Simulation summary

## α-cristobalite SiO2(101) with 4.9 single silanols per nm², O atom (in CHNO; bonded to C; accepting 2 H bonds from O) of reacted HNCO (turned into CH2NO2 (with OH from the slab, on Si)), coverage 0.61 per nm²
HSE06 ΔSCF on r2SCAN+rVV10 geometries results
remark: not checked against measurements; other products may be lower
O 1s CLS vs. C-bonded O in gas-phase HNCO: -2.44 eV

## amorphous InGaZnO4, O atom (of a hydroxyl; neighbours Zn at 1.97 Å (which has 4 O), Zn at 2.15 Å (5 O), Ga at 2.18 Å (6 O); H at 0.983 Å; 0.98 Å from the defect) at interstitial H (charge -1; as a hydroxyl; nearest metals Zn at 2.5 Å, Ga at 2.6 Å, Ga at 2.6 Å, Zn at 2.7 Å and In at 3.0 Å)
HSE06 ΔSCF on r2SCAN geometries results
remark: a learned potential made the glass; it may ionize in a larger cell; metals trap two of the electrons, and in HSE06 such forms are almost never as stable as charge +1; includes a lasting rearrangement of the glass; without the cell's charged background, about 0.2 eV higher per unit of positive charge
O 1s chemical shift in binding energy, referenced to the average of all O sites in the defect-free film: 0.86 eV

## amorphous HfO2 on amorphous Al2O3, O atom (bonded to 1 Al at 1.81 Å and 4 Hf at 2.06 to 2.71 Å; 2.3 Å from the defect's centre; 0.5 Å into the amorphous HfO2 from the interface) at an O vacancy (charge -1; spin moment 1 μB; 1.7 Å into the amorphous HfO2 from the interface) in a stack
HSE06 ΔSCF results
remark: atoms' shifts narrowly missed their lab check; one small model of the interface; the mean of any spin-split line; includes a wider rearrangement of the stack
ΔBE(O 1s) vs. the interior mean of defect-free amorphous HfO2: 0.36 eV

## amorphous oxide with a metal composition of In:Ga:Zn = 1:2:1, O atom (of a hydroxyl; neighbours In at 2.21 Å (which has 6 O), In at 2.25 Å (5 O); H at 0.977 Å; 0.98 Å from the defect) at interstitial H (charge +1; as a hydroxyl; nearest metals Ga at 2.4 Å, In at 2.6 Å, In at 2.7 Å, In at 2.9 Å and In at 3.0 Å)
LAK ΔSCF on r2SCAN geometries results
remark: a learned potential made the glass; without the cell's charged background, about 0.2 eV higher per unit of positive charge
O 1s chemical shift in binding energy, referenced to the average of all O sites in the defect-free film: 0.92 eV

## SiO2/Si(110) structure after nitridation, O atom (bonded to 2 Si at 1.62 to 1.66 Å with an angle of 145°; 3.4 Å from the defect's centre; 0.5 Å into the amorphous SiO2 from the interface) at a Si dangling bond (backed by three Si, a centre of the Pb family) (charge 0; spin moment 1 μB; 1.0 Å into the Si from the interface) in a stack
r2SCAN ΔSCF on HSE06 geometries results
remark: atoms' shifts narrowly missed their lab check; one small model of the interface; the mean of any spin-split line
ΔE_B(O 1s) relative to the same atom in the defect-free system: 0.00 eV

## SiO2 on Si0.75Ge0.25(001) strained to Si, O atom (bonded to 2 Si at 1.62 to 1.63 Å with an angle of 145°; 2.6 Å from the defect's centre; 1.5 Å into the amorphous SiO2 from the interface) at an O vacancy with added F (charge +1; 1.8 Å into the amorphous SiO2 from the interface) in a stack
PBEsol ΔSCF on HSE06 geometries results
remark: atoms' shifts narrowly missed their lab check; one small model of the interface; the alloy is an ordered stand-in
ΔBE(O 1s) vs. the interior mean of defect-free amorphous SiO2: -0.01 eV
ΔE_init(O 1s) relative to the mean binding energy inside defect-free a-SiO2: 0.97 eV
final-state contribution to the O 1s core-level shift relative to the mean line inside defect-free amorphous SiO2: -0.98 eV

## hydroxylated monoclinic HfO2(-111) surface (2.3 terminal OH/nm², 2.3 bridging OH/nm²), O atom (in Br2HHfO; bonded to H and Hf) of the adsorbed product of the step O-HfBr3* + H2O → O-HfBr2(OH)* + HBr (earlier: HfBr4 binds at O-H and loses Br as HBr), 0.76 nm⁻² coverage
HSE06 ΔSCF on r2SCAN+rVV10 geometries results
remark: not checked against measurements; the product may have lower forms
ΔBE(O 1s) vs. gas-phase H2O (reference O bonded to 2 H): -3.30 eV

## amorphous oxide with a metal composition of In:Ga:Zn = 2:1:1, O atom (neighbours Ga at 1.88 Å (which has 5 O), Zn at 1.95 Å (5 O), In at 2.06 Å (5 O)), defect-free quenched configuration #2
r2SCAN ΔSCF results
remark: not checked against measurements; a learned potential made the glass
O 1s chemical shift in binding energy, referenced to the average of all O sites in the defect-free film: -0.59 eV